transition-state theory on rev-vdW-DF2//r²SCAN+rVV10 run on amorphous HfO2 surface bearing 6.7 OH groups per nm², reaction O-H* + ZnEt2 → O-ZnEt* + C2H6 (ZnEt2 = diethylzinc), 1.19 nm² cell, gas at 10 Pa (remark: this method missed its lab check on sticking probabilities; one patch of a glass that a learned potential made) finished: Arrhenius E_a of the reaction from the adsorbed state at 250 °C = 0.47 eV, log10 of the rate constant from the adsorbed state in s⁻¹ at 250 °C = 7.5, log10(k_rev/s⁻¹) at 250 °C = -2.6, base-10 logarithm of the reactive sticking coefficient, 250 °C = -3.4
transition-state theory on r²SCAN+rVV10 run on pristine TiN(100), reaction [C3H4F3S]* + Ru(tmm)(CO)3 → [C3H4F3S]Ru(tmm)(CO)2* + CO (Ru(tmm)(CO)3 = tricarbonyl(trimethylenemethane)ruthenium) at a full inhibitor layer of CF3C2H4SH (bound by CF3C2H4SH → C3H4SF3* + ½ H2; 5.6 per nm²), 1.78 nm² cell, gas at 10 Pa (remark: not checked against measurements; from a constrained structure, not a true saddle; with estimated vibrations) finished: Arrhenius E_a of the reaction from the adsorbed state at 250 °C = 7.95 eV, log10 of the frequency factor for reaction of the adsorbed molecule in s⁻¹ at 250 °C = 11.3, log10 of the rate constant from the adsorbed state in s⁻¹ at 250 °C = -65.3, base-10 logarithm of the reactive sticking coefficient, 250 °C = -81.0